HCHO bound to hydroxylated α-Al$_2$O$_3$(0001), areal density of bridging OH 15.3/nm² (intact molecule, surface coverage 0.73 nm^-2) was studied in r2SCAN+rVV10 (remark: not checked against measurements), where its ΔE$_{ads}$ (negative means binding) equals -0.52 eV.